crystal & space group & method & absorption of a small sphere in water (400 to 700 nm) [μm²/μm³] & absorption of a small sphere in water (700 to 1350 nm) [μm²/μm³] \\
\hline
Rh & P6$_3$/mmc & r2SCAN & 6.1 & 1.3 \\
RhPdAl$_2$ & P4/mmm & r2SCAN & 27 & 7.2 \\
Ga$_5$P$_3$Te$_3$ & Pmm2 & r2SCAN+rVV10 & 4.1 & 0.43 \\
ZrPtAl$_5$ & P4/mmm & r2SCAN & 15 & 6.0 \\